* InGaNAs (space group R3m), at 2 GPa: DFT-PBE density of states within about 0.2 eV of the Fermi level 0.103 states/eV per atom
* rhombohedral Al2LuLaO6 (space group R32, No. 155): MACE-MPA-0 (machine-learned potential) (remark: without LO-TO splitting) highest zone-center phonon frequency 739 cm⁻¹
* antifluorite disodium selenide: DFT-HSE06 theoretical band gap 3.2 eV
* tetragonal AgNaBr2 (space group P4/mmm, No. 123): DFT-PBEsol hole mass (harmonic mean over directions) 0.568 m_e, shear modulus (Hill average) 12.16 GPa, Young's modulus (Hill average) 32.77 GPa, elastic constant C11 51.10 GPa, elastic constant C12 33.45 GPa